First-principles data

cubic BaSnO₃(110) with a cubic BeSe(110) overlayer; r2SCAN+rVV10 with HSE06 band edges; valence offset (film less substrate): 2.06 eV; conduction offset (film less substrate): 2.82 eV